Computed values

Eu2CuS2O14Te2 [#2]
functional: r2SCAN
relative change in magnetic moment per unit volumetric strain, (dM/M)/(dV/V): 0.08
bulk modulus −V(∂P/∂V): 53.0 GPa

Al3Ce2Ge4 [#64]
functional: r2SCAN
relative change in magnetic moment per unit volumetric strain, (dM/M)/(dV/V): 0.32
bulk modulus −V(∂P/∂V): 73.2 GPa

Zr4FeN2 [Cmcm]
functional: r2SCAN
relative change in magnetic moment per unit volumetric strain, (dM/M)/(dV/V): 3.00
bulk modulus −V(∂P/∂V): 173 GPa

Co3Ge [#225]
functional: r2SCAN
relative change in magnetic moment per unit volumetric strain, (dM/M)/(dV/V): 0.95
bulk modulus −V(∂P/∂V): 198 GPa

BiCo13La6 [#140]
functional: r2SCAN
relative change in magnetic moment per unit volumetric strain, (dM/M)/(dV/V): 0.50
bulk modulus −V(∂P/∂V): 75.9 GPa

ZrMn4Ge6 [Fmm2]
functional: r2SCAN
relative change in magnetic moment per unit volumetric strain, (dM/M)/(dV/V): 2.35
bulk modulus −V(∂P/∂V): 97.8 GPa

Ir3CoCa2 [#166]
functional: r2SCAN
relative change in magnetic moment per unit volumetric strain, (dM/M)/(dV/V): 1.29
bulk modulus −V(∂P/∂V): 150 GPa

MnCr2B2 [#127]
functional: r2SCAN
relative change in magnetic moment per unit volumetric strain, (dM/M)/(dV/V): 3.74
bulk modulus −V(∂P/∂V): 235 GPa

CoBPO6H2 [#152]
functional: r2SCAN+U
relative change in magnetic moment per unit volumetric strain, (dM/M)/(dV/V): -0.01
bulk modulus −V(∂P/∂V): 101 GPa

Nb2Bi5O12 [#12]
functional: r2SCAN
relative change in magnetic moment per unit volumetric strain, (dM/M)/(dV/V): 0.08
bulk modulus −V(∂P/∂V): 96.5 GPa

Cr2AsP [Pmmn]
functional: r2SCAN
relative change in magnetic moment per unit volumetric strain, (dM/M)/(dV/V): 0.86
bulk modulus −V(∂P/∂V): 104 GPa

GdAu [Cmcm]
functional: r2SCAN
relative change in magnetic moment per unit volumetric strain, (dM/M)/(dV/V): 0.04
bulk modulus −V(∂P/∂V): 83.8 GPa

Y3Mn2Co7 [R-3m]
functional: r2SCAN
relative change in magnetic moment per unit volumetric strain, (dM/M)/(dV/V): 0.76
bulk modulus −V(∂P/∂V): 118 GPa

NiY3Te [#12]
functional: r2SCAN+rVV10
relative change in magnetic moment per unit volumetric strain, (dM/M)/(dV/V): 2.84
bulk modulus −V(∂P/∂V): 59.6 GPa

Sc5Ni2Sb [I4/mcm]
functional: r2SCAN
relative change in magnetic moment per unit volumetric strain, (dM/M)/(dV/V): 17.4
bulk modulus −V(∂P/∂V): 78.4 GPa

half-Heusler CoMnSb [#216]
functional: r2SCAN
relative change in magnetic moment per unit volumetric strain, (dM/M)/(dV/V): 1.26
bulk modulus −V(∂P/∂V): 102 GPa